Computed values

r2SCAN+rVV10 run on pristine GaP(110), reaction GaCl3(g) → GaCl2* + Cl* (dissociative adsorption; GaCl2 goes to the P atom and Cl to the Ga atom) at two bonded surface atoms (bare Ga and bare P), 1.25 nm² surface cell finished: Ga-P distance at the transition state (a bond that the reaction forms) = 2.26 Å, Cl-Ga distance at the transition state (a bond that the reaction forms) = 2.22 Å, Ga-Cl distance at the transition state (a bond that the reaction breaks) = 3.34 Å
LC-ωPBE-D3(BJ)/SMD//B3LYP-D4 run on the aqueous cleavage of the Si-C bond of Si(OSiH3)(OH)2-CH3 (a cluster model of a low-k organosilicate) by OH⁻ with N(CH3)4⁺, 3 further explicit waters, etchant at 1 mol/L, its parts already together, associative path (remark: this method missed its lab check; B3LYP-D4 and ωB97M-V disagree, so the saddle may be misplaced) finished: Gibbs energy barrier at 25 °C (largest rise from the reactants or any minimum reached first) = 142.2 kJ/mol, log10 of the Eyring rate per bond in s⁻¹ (25 °C, 1 mol/L of preassociated etchant) = -12.1
HSE06 ΔSCF on r2SCAN+rVV10 geometries run on Si(100)-(2×1), with one H on each dimer atom, Ni atom (in C5H5Ni; bonded to 5 C, and to 3 Si of the surface) of the adsorbed product of the step Si-H* + NiCp2 → Si-Ni(C5H5)* + CpH, coverage 0.85 per nm² (remark: not checked against measurements; the product may have lower forms; less sure for a transition metal in a compound) finished: core-level Ni 2p3/2 binding-energy shift (relative to Ni bonded to 4 C in gaseous Ni(CO)4) = -3.51 eV
rev-vdW-DF2 run on hydroxylated rutile SnO2(110), with 4.7 terminal OH and 4.7 bridging OH per nm², ordered monolayer of the aminosilane C14H16F17NSi (O-H* + R-SiMe2(NMe2) → O-SiMe2R* + HNMe2, R = 1H,1H,2H,2H-perfluorodecyl), 2.33 molecules/nm², 1 per cell (remark: this kind of calculation missed its lab check; sensitive to the slab's thickness; such changes were mostly too negative) finished: change in work function on coating (the step in the vacuum level, with no band bending) = 0.49 eV
DFT-HSE06 run on ordered In₀.₇₅Al₀.₂₅As in #215, Er(Al) defect, ordered compound, μ_i set to the pure elements (remark: the guest's 4f shell is frozen; not checked against measurements) finished: formation energy with Fermi level in mid gap = -0.65 eV, most stable charge with Fermi level in mid gap = 0.00 e, formation energy with Fermi level at valence band top (charge 0) = -0.65 eV
DFT-r2SCAN run on m-ZrO₂, Nb(Zr)–C(O), O site (4 × Zr, 2.15–2.27 Å), q = -1 finished: Bader charge of O (mean over 2 atoms 3.2 Å from the defect's centre) = -1.29 e, Bader charge of O (mean over 2 atoms 3.4 Å from the defect's centre) = -1.30 e, Bader charge of O (one atom 3.5 Å from the defect's centre) = -1.36 e, Bader charge of O (one atom 3.7 Å from the defect's centre) = -1.36 e, Bader charge of O (one atom 4.4 Å from the defect's centre) = -1.30 e, Bader charge of O (one atom 4.7 Å from the defect's centre) = -1.30 e
HISS run on interstitial H in a non-crystalline In-Ga-Sn mixed oxide (In:Ga:Sn = 4:1:1 by moles of metal), sample #3 (155 atoms), Fermi level at the CBM, relative to ½H₂ (remark: a learned potential made the glass; not checked against measurements; includes a lasting rearrangement of the glass) finished: formation energy at the most stable site (charge -1, as a hydroxyl beside two trapped electrons) = -0.50 eV
HISS run on α-Al2O3 in R-3c, vacancy of O next to a vacancy of O, net spin 0 μB at charge +2 and 1 μB at charge +1 (remark: such values missed their lab check) finished: emission width at 0 K (electron capture at charge +2) = 0.69 eV, emission width at 0 K (hole capture at charge +1) = 0.70 eV
PBEsol on rescaled r2SCAN geometries run on Ti in #194, free-standing 1.11 nm thick (10-11) film, atomic layers: 10, termination: Ti (both surfaces), as-cut outer layer spacing: 0.37 Å (remark: not checked against measurements) finished: excess energy over the bulk crystal (0 K) = 0.403 eV/atom, excess energy per nominal surface area (0 K) = 2.13 J/m²
harmonic transition-state theory on optB88-vdW//rev-vdW-DF2 run on SiHF₂* → SiHF* + F* on Ir(100) (remark: the same calculation in rev-vdW-DF2 missed its lab check on barriers; only an estimate, as no saddle converged; further bonds break past the saddle) finished: log10 of the forward rate constant in s⁻¹ (200 °C) = 4.8, log10 of the forward rate constant in s⁻¹ (300 °C) = 6.2, log10 of the forward rate constant in s⁻¹ (400 °C) = 7.2, log10 of the backward rate constant in s⁻¹ (300 °C, per site at unit coverages) = 12.7
harmonic transition-state theory on optB88-vdW//rev-vdW-DF2 run on decomposition of surface-bound CH₃NC(CH₂)N to surface-bound CH₂CN and CH₃N on aluminum-terminated NiAl(100) (remark: the same calculation in rev-vdW-DF2 missed its lab check on barriers) finished: log10 of the forward rate constant in s⁻¹ (200 °C) = 1.9, log10 of the forward rate constant in s⁻¹ (300 °C) = 3.9, log10 of the forward rate constant in s⁻¹ (400 °C) = 5.4, log10 of the backward rate constant in s⁻¹ (300 °C, per site at unit coverages) = 4.0
HSE06 ΔSCF on r2SCAN+rVV10 geometries run on GaN(0001), with OH on three in four of the top Ga atoms and H2O on the rest, N atom (in C6H8N, which has no bond to the surface; bonded to 3 H and C; donating 3 H bonds to O) of reacted aniline (turned into C6H8N (with H from the slab, with no bond to the surface)), coverage 0.95 per nm² (remark: its lab check passed, but had no case like this; the slab has an unscreened polarization field; the surface is metastable, as it has a lower form; the slab's own field lowers the top's lines by roughly 0.2 eV against the substrate's; other products may be lower) finished: core-level N 1s binding energy (from the vacuum level of the adsorbate-free surface, calibrated to one measured line) = 405.64 eV, core-level N 1s binding-energy shift (relative to the substrate's own line) = 3.28 eV
PBEsol ΔSCF on r2SCAN+rVV10 geometries run on bare CoSi2(111), ending in a Si-Co-Si trilayer, surface Co atom (bonded to 7 Si, and to Si of the adsorbate; 0.6 Å below the adsorbate-free surface's top heavy atom) beside reacted SiI4 (split into I2Si (on Co and Si) and 2 × I (on Co and Si)), coverage 0.91 per nm² (remark: its lab check passed, but had no case like this; its calibration, in a metal, may not carry over; other products may be lower) finished: core-level Co 2p3/2 binding energy (from the Fermi level, calibrated to one measured line) = 778.69 eV
HSE06 on r2SCAN geometries run on amorphous phase of In-Ga-Zn-O with 1:4:1 cation stoichiometry, In atom (bonded to 5 O; 3.99 Å from the defect) at an O vacancy (charge +2; the missing O was bonded to 3 Ga; nearest metals Ga at 2.4 Å, Ga at 2.8 Å, Ga at 2.9 Å, Ga at 3.2 Å and Ga at 3.3 Å) (remark: such values missed their lab check, which had only other elements; a learned potential made the glass; includes a lasting rearrangement of the glass) finished: quadrupole coupling C_Q of ¹¹⁵In = 112 MHz
binary-encounter-Bethe (BEB) theory on G0W0 levels//ωB97X-D3(BJ) run on gaseous POBr3, name: tribromooxophosphorus (remark: not checked against measurements) finished: total electron-impact ionization cross section at 12 eV = 0.282 Å², total electron-impact ionization cross section at 15 eV = 2.47 Å², total electron-impact ionization cross section at 20 eV = 6.39 Å², total electron-impact ionization cross section at 30 eV = 11.5 Å², total electron-impact ionization cross section at 50 eV = 15.5 Å², total electron-impact ionization cross section at 70 eV = 16.1 Å²
LC-ωPBE-D3(BJ)/SMD//B3LYP-D4 run on aqueous reaction Zr(OSiH₃)₂(OH)-OSiH₃ + HCl (Zr–O cleavage, Zr silicate cluster model), explicit solvation by 3 extra waters, 1 molar etchant in preassociated form, bond from metal to entering group formed first (remark: this method missed its lab check; includes the metal's uptake of water; the metal may hold too few waters; forms with a further bridge, which can be much lower, were left out) finished: Gibbs energy of the reactant complex relative to the separated reactants (25 °C) = -67.6 kJ/mol, Gibbs energy of the first transition state relative to the separated reactants (Zr-Cl forms, 25 °C) = -26.5 kJ/mol, Gibbs energy of the first intermediate relative to the separated reactants (with the bond whole and a new group other than water on the metal, 25 °C) = -67.9 kJ/mol, Gibbs energy of the second transition state relative to the separated reactants (3 H transfers, 25 °C) = -21.6 kJ/mol, Gibbs energy of the second intermediate relative to the separated reactants (with the bond whole and a new group other than water on the metal, 25 °C) = -36.8 kJ/mol, Gibbs energy of the third transition state relative to the separated reactants (Zr-O breaks, 25 °C) = -10.8 kJ/mol
DD-PBE0 on HSE06 geometries run on sinoite (Si₂N₂O), Mn(Si) defect, charge -1, spin 2, about C1 symmetry, nucleus: Mn with 1 O at 1.81 Å and 3 N at 1.87 to 1.96 Å, part of the defect and with the most spin finished: net spin on the atom (in its Voronoi cell) = 3.710 electrons
HSE06 on HSE06+D3(BJ) geometries run on a-Al₂O₃ on monolayer MoS₂, S atom (bonded to 3 Mo at 2.35 to 2.36 Å; 3.1 Å from the defect's centre; 1.5 Å into the monolayer MoS2 from the other interface) at an S vacancy (charge 0; 1.6 Å into the monolayer MoS2 from the interface) in a stack (remark: one small model of the interface) finished: intrinsic-atomic-orbital (IAO) charge of S (ground state) = -0.16 e
DFT-HSE06 run on α-quartz SiO₂, N(O)–Hf(Si), global-minimum configuration found for each charge state (remark: the pair may not be bound; not checked against measurements) finished: transition level above valence band (+1/0) = 1.66 eV, pressure coefficient of the transition level's height above the valence band (+1/0) = 95 meV/GPa, pressure coefficient of the transition level's depth below the conduction band (+1/0) = 10 meV/GPa
rev-vdW-DF2 run on SiH₃N(CH₃)₂ on the Si-terminated (101̄2) surface of TaSi₂ precovered with 17.7 Ta/nm², 1.53 nm² surface supercell (remark: an adsorbed state may be short-lived; it may split as it lands; the layer has a lower arrangement that the search missed) finished: net Bader charge on the adsorbate = -0.98 e, work function change on adsorption = -0.34 eV, highest harmonic wavenumber of the adsorbate = 3032 cm-1
ωB97M-V//ωB97X-D3(BJ) run on the gas-phase insertion PtCl2(CO)2 + GeH2 → Pt(GeH2Cl)Cl(CO)2 (remark: this method missed its lab check on transition metals' reaction enthalpies) finished: reaction enthalpy at 298 K = -266.8 kJ/mol, Gibbs energy of reaction at 100 °C and 1 bar = -208.8 kJ/mol, Gibbs energy of reaction at 200 °C and 1 bar = -192.5 kJ/mol, Gibbs energy of reaction at 300 °C and 1 bar = -176.3 kJ/mol, Gibbs energy of reaction at 400 °C and 1 bar = -160.1 kJ/mol
HISS run on near-interface Si DB (three Si back bonds) with extra O in Si₂N₂O/Si(001), d_int = 1.0 Å (in Si, from interface #2) (remark: one site in one model; the site was built around H, so may be tight; a lower structure may be missing; the passivant also bonds to other atoms; not checked against measurements) finished: passivation reaction energy (negative if exothermic) exchanging atoms with O2 molecules (Fermi level at mid-gap of Si) = -3.78 eV, passivation reaction energy (negative if exothermic) from H2O, releasing H2 (Fermi level at mid-gap of Si) = -1.02 eV
rev-vdW-DF2 run on 180°-rotated stack of monolayer MgBr₂ on monolayer ZrSe₂ with its registry midway between AbC AcB and AbC BaC, atomic planes listed from the bottom, A/B/C for anions, layers strained to share one in-plane unit cell (remark: not checked against measurements; sensitive to the choice of valence shells) finished: energy relative to AbC AcB stacking = 16.69 meV per unit cell, interlayer spacing between the facing atomic planes = 3.294 Å
rev-vdW-DF2//r2SCAN+rVV10 run on LiF(100) surface, ligand transfer F* + SOCl2 → Cl* + SOFCl, which hands Cl to a top Li atom (originally bonded to 5 F), surface unit cell of 1.18 nm² (remark: not checked against measurements) finished: adsorption energy before reaction (negative if bound) = -0.32 eV, reaction energy (from the separated reactants to the separated products) = 0.38 eV, reaction energy (from the separated reactants to the adsorbed products, before desorption) = 0.04 eV, desorption energy of the gaseous product = 0.34 eV
DFT-PBEsol run on β-Si₃N₄(0001) with NH₂ and NH coverages of 6.0 and 6.0 nm⁻², band of the Si-N stretch of NH2 bonded to Si (one mode per cell) at the reacting site after the step N-H* + N-HfCl3* → (N)2HfCl2* + HCl (earlier: HfCl4 binds at N-H and loses Cl as HCl), 1.5 nm² supercell (remark: another conformer than in r2SCAN+rVV10; the product may have lower forms) finished: mean length of the stretching bonds = 1.704 Å
DFT-HSE06 run on beta-Ga₂O₃, Mg(Ga)–Ge(Ga), charge +1, spin 1/2, on the Ga site with 4 O at a mean 1.84 Å and the Ga site with 6 O at a mean 2.00 Å, about C1 symmetry, nucleus: O with 2 Ga at 1.90 Å and 1 Mg at 2.10 Å, with the most spin finished: isotropic ¹⁷O hyperfine coupling a = -75.2 MHz, axial ¹⁷O hyperfine coupling b (A∥ = a + 2b) = -91.9 MHz, quadrupole coupling eQVzz/h of ¹⁷O = -7.13 MHz, field-gradient asymmetry η = 0.49, net spin on the atom (in its Voronoi cell) = 0.577 electrons, net s spin on the atom (in its PAW sphere) = 0.013 electrons
rev-vdW-DF2 run on pristine TiN(100), ordered monolayer of the phosphonic acid C12H24F3O3P (R-PO(OH)2 → RPO3H* + ½ H2, R = 12,12,12-trifluorododecyl) (remark: this kind of calculation missed its lab check) finished: packing density with the lowest energy per molecule (out of 3.2, 3.74 and 4.48) = 4.48 molecules/nm²
r2SCAN-D4/SMD//B3LYP-D4 with no outer waters run on the aqueous conversion of [WF(OH)4(H2O)]⁻ (octahedral, triplet) to [WF(OH)4]⁻ (trigonal bipyramidal, triplet), balanced by liquid water (remark: not checked against measurements) finished: standard Gibbs energy change at 25 °C = -1.5 kJ/mol
ωB97X-D3(BJ) run on the gas-phase ligand exchange WO2Cl2 + SiF4 → WO2ClF + SiClF3 finished: reaction entropy at 298 K and 1 bar = 18.6 J/(mol K), zero-point contribution to the reaction enthalpy = -1.1 kJ/mol
DFT-r2SCAN run on ordered Hf₀.₅Zr₀.₅O₂ in #4, Sr(Hf) defect, ordered phase of the alloy finished: Bader charge of the Sr atom (defect charge 0) = 1.61 e, Bader charge of the Sr atom (defect charge -2) = 1.58 e
rev-vdW-DF2 run on atomic I adsorbed on Al/Ir-terminated IrAl(110) precovered with 4.9 I per nm², 1.02 nm² surface supercell (remark: this method missed its lab check on clean surfaces) finished: adsorption energy (negative if bound) = -2.35 eV, change in adsorption energy from the clean surface (positive if weaker) = 0.57 eV
r2SCAN-D4//rev-vdW-DF2 run on solid Cr(hmds)2(tmeda), molecular solid, space group: C2/c, formula units per primitive cell: 4 (remark: the same calculation in rev-vdW-DF2 missed its lab check on differences between like compounds) finished: static sublimation energy (no vibrations) = 140.5 kJ/mol, sublimation enthalpy at 298 K (estimated as the static energy minus 2RT) = 135.6 kJ/mol, D4 dispersion part of the static sublimation energy = 92.9 kJ/mol